First-principles data

Formula  Space group  System  Theory  Remark  Result
ScInAl2O6  Cm  -  PBE  doubtful  hole mass (harmonic mean over directions) 3.558 m_e
YSc2InN4  R3m  -  r²SCAN  -  hole mass (harmonic mean over directions) 0.433 m_e
Mo2S3Se  P3m1  -  GFN1-xTB (tight binding)  doubtful: it relaxed to a cell whose proportions differ from the given one's by over 8%  hole mass (harmonic mean over directions) 1.216 m_e
ordered Sb₂Se₁.₅Te₁.₅  No. 31  +1% biaxial strain in the (010) plane, other dimensions held  PBE+D3(BJ)  -  hole mass (harmonic mean over directions) 0.808 m_e; energy relative to the unstrained cell 1.570 meV/atom; mean in-plane stress, positive in tension 0.892 GPa
BaSr2Sn3O9  P-3m1  -  PBE  doubtful  hole mass (harmonic mean over directions) 1.035 m_e
PbSrZr2O6  I-42m  -  PBE  doubtful  hole mass (harmonic mean over directions) 1.907 m_e
ordered Ge₀.₅Si₂.₅N₄  No. 6  +2.25% shear strain between [001] and [010]  PBE  -  hole mass (harmonic mean over directions) 1.103 m_e; energy relative to the unstrained cell 1.597 meV/atom; shear stress 2.061 GPa
WSeTe  No. 187  +0.75% biaxial strain in the (0001) plane  r2SCAN+D3(BJ)  -  hole mass (harmonic mean over directions) 0.611 m_e; energy relative to the unstrained cell 1.665 meV/atom; mean in-plane stress, positive in tension 1.494 GPa
Pb6Se5Te  P-6m2  -  LDA  -  hole mass (harmonic mean over directions) 0.268 m_e
HfSnS4  P3m1  +1.5% shear strain between [1-100] and [11-20]  GLLB-SC  doubtful  hole mass (harmonic mean over directions) 0.478 m_e
NaNbSe₂ (sodium niobium selenide)  No. 194  +2.4% biaxial strain in the (0001) plane  PBEsol  -  hole mass (harmonic mean over directions) 0.697 m_e; energy relative to the unstrained cell 10.24 meV/atom; mean in-plane stress, positive in tension 3.526 GPa
GaAlPSb  Pmm2  -  PBEsol  doubtful: the gap is so narrow that the bands may be inverted  hole mass (harmonic mean over directions) 0.147 m_e